Simulation summary

With DFT-r2SCAN, we obtain for a (1 0 3) slab of tetragonal Fe₄CoAl₅ (P4/mmm) a work function of 4.3 eV.

With DFT-r2SCAN, we obtain for a (11-22) slab of trigonal Zr₉O₂N₄ (P-3c1) a work function of 3.5 eV.

With DFT-r2SCAN, we obtain for the (10-14) surface of AgZn2Al (R-3m) (remark: on (10−14), N next to Al, H to Al and Zn) an energy of NH3's fragments side by side in r2SCAN of 0.14 eV.

With a fit to the RPA's screening (on r2SCAN's bands), we obtain for monoclinic Ag₂CdSiTeS₃ (Cm) an inverse range of the screening of 1.25 Å⁻¹.